crystal	space group	case	method	remark	result
MoCo2	-	(001) slab, t_film ≈ 8 Å, surface ∥ parent {0001}_hex, Ni replacing the outermost Co	vdW-DF2	-	calculated band gap Eg 0.00 eV
FeZn2	I41/amd	(001) surface plane, film thickness 5.4 Å	HSEsol	-	DOS near EF (about ±0.2 eV) 0.258 states/eV per atom; spin polarization around the Fermi energy -2.13 %; largest single-site spin moment (m_max) 2.920 μB
LaCoGeN	P4/nmm	-	vdW-DF2	-	DOS near EF (about ±0.4 eV) 0.472 states/eV per atom
Au3Ag7	C2/m	(001) surface plane, film thickness 14.3 Å	PBEsol	-	work function φ 4.57 eV
La2Au3Zn4Ga	P-4m2	substitutional Al on the Zn site (site 1 of 3), substituted fraction x = 1/16	r2SCAN	-	DOS near EF (about ±0.4 eV) 0.583 states/eV per atom
ZrTi3V8N4	I4mm	-	r2SCAN	-	average volume per atom 12.1 Å3/atom
Cd5ZnS2Se4	P31m	(10-10) surface plane, film thickness 12.6 Å	HSE06	-	CBM depth below vacuum 4.02 eV
HfPdIn	P31m	substitutional Pb on the In site, substituted fraction x = 1/9	HSE06	-	ΔE_sub 0.79 eV
Ir2PdSi2	P4/mbm	neutral Ir monovacancy, 40-atom simulation cell, with respect to the elemental phases	r²SCAN-L	doubtful: it includes the strain energy of another functional's geometry	defect formation enthalpy ΔHf 0.92 eV
Ru2NiGeSi2	P4/mmm	(110) surface plane, film thickness 6.3 Å	MACE-MPA-0 (machine-learned potential)	-	surface energy 1.07 J m-2
TlGeF2Br	P21/m	atomically thin sheet, thickness of 3 layers	rVV10	-	IP 5.89 eV
vanadium aluminum carbide	R3m	-	HSE06	-	DOS near EF (about ±0.2 eV) 0.425 states/eV per atom; Fermi-surface average of vF 4.191 10⁵ m/s